First-principles data

* Ba₂InO₃Cl in No. 129: r2SCAN+rVV10 average volume per atom 19.0 A^3/atom
* Li₂CuTaTe₄ in No. 16: r2SCAN+rVV10 theoretical ΔE (lowest direct gap − fundamental gap, free-standing 1L) 0.37 eV, monolayer ionization potential 5.49 eV, vacuum potential step across an isolated monolayer 0.00 eV, theoretical band gap shift of the free-standing single layer relative to the bulk 0.19 eV, net sheet magnetisation of a free-standing layer 0 μB per nm²
* Ba2Eu2Sb2O in I4/mmm: r2SCAN+rVV10 ρ 6.31 g/cm^3, energy relative to competing phases -70 meV/atom, cohesive energy (E_coh) 4.42 eV atom⁻¹, total DOS at the Fermi energy 0.10 per eV per atom
* CsZnSb in No. 194: HSEsol theoretical minimum direct band gap 1.17 eV, ρ 5.01 g/cm^3, energy relative to competing phases -72 meV/atom
* BaMnCrF₇ in No. 74: GGA-PBE total magnetic moment per atom 0.80 μB/atom
* wurtzite-stannite Cu₂MnGeS₄: a test of r2SCAN's magnetic order (no splitting calculated) HSE06-calculated average altermagnetic (AM) splitting of opposite-spin bands 0.000 eV
* LiBiO2 in I4mm: r²SCAN ρ 6.10 g/cm^3, energy relative to competing phases 114 meV/atom, cohesive energy (E_coh) 3.85 eV atom⁻¹
* Tl₂BaHfTe₄ in No. 121: r2SCAN+rVV10 ρ 7.07 g/cm^3, cohesive energy (E_coh) 3.90 eV atom⁻¹
* Gd₂Rh₃Ga in No. 166: r²SCAN ΔE_f -0.87 eV atom⁻¹
* SnSe₂ in No. 140: GGA-PBE total magnetic moment per atom 0.00 μB/atom
* CoSbS in No. 160: r²SCAN ΔE_f -0.15 eV atom⁻¹
* BiCd₂I₇ in No. 2: r2SCAN+rVV10 total magnetic moment per atom 0.00 μB/atom
* KNiInF6 in P-31c: r2SCAN+U theoretical energy gap 4.79 eV
* KAcTc₂O₆ in No. 225: r2SCAN+rVV10 average volume per atom 12.5 A^3/atom
* Li3EuMoN4 in P-43m: GGA-PBEsol f-electron excitation energy to the unoccupied bands in the Hubbard-I approximation 8.1 eV
* Hf₂ZrN₂ in No. 166: r²SCAN average volume per atom 14.1 A^3/atom
* K₂CrBr₄F in No. 123: r2SCAN+U maximum magnetic moment on an individual atom 2.53 μB, saturation magnetisation μ_0M_s 0.00 T, energy advantage of parallel spin alignment over the best alternative arrangement -12 meV per magnetic atom
* UTa₃ in No. 225: r²SCAN average volume per atom 19.0 A^3/atom
* Ba₄Se₃Cl₂ in No. 166: r²SCAN ΔE_f -2.55 eV atom⁻¹
* CdGaAlTe₄ in No. 82: r²SCAN total magnetic moment per atom 0.00 μB/atom
* ZrNi4As2 in P42/mnm: GGA-PBE ρ 8.36 g/cm^3, energy relative to competing phases -48 meV/atom, cohesive energy (E_coh) 5.00 eV atom⁻¹, total DOS at the Fermi energy 0.98 per eV per atom
* GdPtSb in No. 186: r²SCAN −ΔE_rxn for N₂ uptake 1.26 eV per molecule, first-step N₂ uptake by mass 2.5 %
* CsSrF3 in Pm-3m: GGA-PBE ΔE_f -3.41 eV atom⁻¹
* TiSnF₈ in No. 3: r2SCAN+rVV10 total magnetic moment per atom 0.00 μB/atom